Calculated properties

We ran HSE06+D3(BJ) on ordered Sc2GeBr1.5Cl0.5 (Cm, no. 8) (remark: doubtful) and found that its theoretical minimum vertical band gap is 0.255 eV.
When SrAl2Te4 (P4/nbm, no. 125) is calculated with PBEsol, the minimum optical phonon frequency ω_min at the Γ point (imaginary modes negative) is 39.86 1/cm, the ⟨ε_∞⟩ is 7.899 and the directionally averaged long-wavelength refractive index is 2.811.